Calculated properties

r²SCAN with HSE06 band edges gives Si(001) covered by IrSi, with interfacial As (remark: this method failed its lab check) an electron Schottky barrier of 0.55 eV and a hole Schottky barrier of 0.57 eV.
r2SCAN predicts that MnRe on top of amorphous ZrO2 (remark: a learned potential made the glass; this method failed a lab check: effective work function on HfO₂) has an eWF of 4.224 eV.
a dielectric-dependent hybrid+SOC predicts that the β-(Al0.125Ga0.875)2O3/β-Ga2O3 interface grown on β-(Al0.125Ga0.875)2O3(−201) has a conduction band offset of β-Ga2O3 with respect to β-(Al0.125Ga0.875)2O3 of -0.192 eV, a calculated Eg(β-(Al0.125Ga0.875)2O3) of 5.306 eV and a calculated Eg(β-Ga2O3) of 5.118 eV.
r2SCAN gives NiGe(010)/Ge(001) contact with N dopant atoms on interfacial Ge sites (sheet concentration of 0.78×10¹⁴ atoms/cm²) (remark: another sort of site lies lower; the Fermi level reaches a band edge; an idealized interface; this method failed its lab check) an electron barrier change due to interface doping, ΦBn(doped) − ΦBn(clean) of 0.00 eV.
HSE06+SOC gives the CdSTe (Te fraction 0.25)/CdSSe (Se fraction 0.375) interface grown on CdS0.625Se0.375(001) a conduction band offset of CdS0.625Se0.375 with respect to CdS0.75Te0.25 of -0.076 eV, a valence band offset of CdS0.75Te0.25 with respect to CdS0.625Se0.375 of 0.432 eV, a calculated Eg(CdS0.75Te0.25) of 1.403 eV and a calculated Eg(CdS0.625Se0.375) of 1.760 eV.
r²SCAN+rVV10 gives P21/m HfTe3(10-1) on Cmc21 HfGeTe4(010) a shortest interatomic distance across the interface of 3.11 angstrom and a dipole potential step across the interface of 0.23 eV.
r²SCAN with HSE06 band edges predicts that CdSe(000-1) covered by Tb (remark: this method failed a lab check: a barrier's change between two contacts on one III–V crystal; this method failed a lab check: a barrier's change between two nitrides or other such compounds on Si or Ge; 4f levels left out) has an electron Schottky barrier of -0.24 eV and a hole Schottky barrier of 1.65 eV.
r²SCAN+rVV10 gives the tetragonal HfSiO4(101)/cubic Nb(110) interface (remark: this method missed its lab check) an optical dielectric constant of the film along the surface normal of 3.77.
dielectric-dependent PBE0 predicts that amorphous La0.7Al0.3O1.5 on SiGe3 (remark: a learned potential made the glass; this method failed its lab check) has a calculated energy gap of the insulator of 5.506 eV.
r2SCAN predicts that Sc5Si3 on Si(111), with segregated Mg has an interfacial energy per unit area (γ_int) of 0.52 J/m^2.
r²SCAN+rVV10 predicts that Al(111)/Mo-terminated A15-structured Mo3Si(110) has an interfacial distance of 1.48 angstrom.
r²SCAN+rVV10 with HSE06 band edges predicts that monolayer ZrSe2 on Ga(010) (remark: this method failed a lab check: a barrier's change between two contacts, against spectra) has an electron Schottky barrier of 0.257 eV and a hole Schottky barrier of 0.785 eV.
r²SCAN+rVV10 with HSE06 band edges gives orthorhombic InGaN2(010) [wurtzite (10-10)] on orthorhombic Si2N2O(110) a valence band offset of InGaN2 with respect to Si2N2O of 1.44 eV and a conduction band offset of InGaN2 with respect to Si2N2O of -3.62 eV.
r2SCAN predicts that Zr3Sr on top of amorphous Al2O3 (remark: a learned potential made the glass; this method failed a lab check: effective work function on HfO₂) has an eWF of 3.292 eV.
HSE06 gives TiN(001)/In0.5Ga0.5As(001) interface with interstitial H (sheet concentration of 1.44×10¹⁴ atoms/cm²) (remark: the contact is strongly strained; an idealized interface; the same calculation in r2SCAN failed its lab check on Si and Ge) an E_seg (relative to bulk In0.5Ga0.5As) of -1.77 eV, an E_seg (relative to bulk TiN) of -2.45 eV and a partitioning energy (bulk TiN minus bulk In0.5Ga0.5As) of 0.68 eV.
r²SCAN with hybrid band edges gives amorphous Ca0.6Al0.4O1.2 on 4H-SiC (remark: a learned potential made the glass; this method failed a lab check: barrier for electrons) an electron tunneling barrier of 0.16 eV.